Co5Cu in P-62m, +3.6% uniaxial strain along [1-100] by DFT-PBEsol (remark: doubtful) => mean transverse strain ε_trans -1.071 %